DFT results

Crystal; Symmetry; System; Functional; Remark; Highest optical phonon frequency at Γ [1/cm]; experimental value
AlLa₂; P4/mmm; -; MACE-MPA-0 (machine-learned potential); without LO-TO splitting; 205; -
TiAlSi; P6̄2m; -; PET-OMAD-S (machine-learned potential); without LO-TO splitting; 447; -
SnSi₆C; P4̄2m; -; GFN1-xTB (tight binding); without LO-TO splitting; 472; -
NaAgZnSiTe₄; I4̄; -; HISS; without LO-TO splitting; 373; -
Ga3AlAsSb3; Pmm2; -; DFT-r2SCAN; without LO-TO splitting; 335; -
YPd; Cmcm; -2.4% axial strain in the [010] direction; MACE-MPA-0 (machine-learned potential); without LO-TO splitting; 156; -
Cd₂LaS₃; P3̄m1; -; PET-OMat-S (machine-learned potential); "doubtful: it relaxed to a cell whose proportions differ from the given one's by over 8%; without LO-TO splitting"; 208; -
ordered In₀.₇₅Ga₀.₂₅As; P4̄m2; +1.5% (110) biaxial strain, out-of-plane dimension fixed; DFT-r2SCAN; without LO-TO splitting; 239; -
NiAl₄Sn; P4/mmm; -; PET-OMat-S (machine-learned potential); without LO-TO splitting; 372; -
CsIn₂; Imma; -; DFT (LDA); without LO-TO splitting; 121; -
SnB₂TiS₆; R3̄; +1% (0001) biaxial strain, out-of-plane dimension fixed; DFT (LDA); without LO-TO splitting; 821; -
B19 MoIr; Pmma; -3% axial strain in the [001] direction; DFT (LDA); without LO-TO splitting; 254; -
Ca₂LuWO₆; C2/m; lattice parameters set to Sr₂LuWO₆ values; DFT-PBEsol; without LO-TO splitting; 733; -
zincblende magnesium telluride; -; lattice parameters set to MnTe values; DFT-PBEsol; without LO-TO splitting; 272; unstrained MgTe (phase not stated): zone-centre TO phonon 235 cm⁻¹ (300 K, Raman spectroscopy)
Ga8N5P3; P3m1; -; DFT-PBEsol; without LO-TO splitting; 640; -
ordered Cs₀.₂₅Rb₀.₂₅K₀.₅I; P2/m; -; PET-OMat-S+D3(BJ) (machine-learned potential); without LO-TO splitting; 116; -